## tetragonal SrRuPF [P4/nmm]
r2SCAN results
absorption cross section per unit volume of a small sphere in water from 400 to 700 nm: 15 μm²/μm³
absorption cross section per unit volume of a small sphere in water from 700 to 1350 nm: 3.4 μm²/μm³

## tetragonal Ba2MgPd4Ge3 [P-4m2]
r2SCAN results
absorption cross section per unit volume of a small sphere in water from 400 to 700 nm: 30 μm²/μm³
absorption cross section per unit volume of a small sphere in water from 700 to 1350 nm: 6.9 μm²/μm³

## Sr2Ag4InSn3 [P-4m2]
r2SCAN results
absorption cross section per unit volume of a small sphere in water from 400 to 700 nm: 27 μm²/μm³
absorption cross section per unit volume of a small sphere in water from 700 to 1350 nm: 5.6 μm²/μm³

## cubic Laves phase YCo2 [Fd-3m]
r2SCAN results
absorption cross section per unit volume of a small sphere in water from 400 to 700 nm: 14 μm²/μm³
absorption cross section per unit volume of a small sphere in water from 700 to 1350 nm: 3.9 μm²/μm³

## monoclinic Y2RhGe2 [C2/m]
r2SCAN results
absorption cross section per unit volume of a small sphere in water from 400 to 700 nm: 15 μm²/μm³
absorption cross section per unit volume of a small sphere in water from 700 to 1350 nm: 6.5 μm²/μm³

## tetragonal PdPt4Au [P4/mmm]
r2SCAN results
absorption cross section per unit volume of a small sphere in water from 400 to 700 nm: 13 μm²/μm³
absorption cross section per unit volume of a small sphere in water from 700 to 1350 nm: 2.3 μm²/μm³

## La8GeSe4S3 [R-3m]
r2SCAN+rVV10 results
absorption cross section per unit volume of a small sphere in water from 400 to 700 nm: 22 μm²/μm³
absorption cross section per unit volume of a small sphere in water from 700 to 1350 nm: 22 μm²/μm³

## cubic CaCu4Ag [F-43m]
r2SCAN results
absorption cross section per unit volume of a small sphere in water from 400 to 700 nm: 23 μm²/μm³
absorption cross section per unit volume of a small sphere in water from 700 to 1350 nm: 3.9 μm²/μm³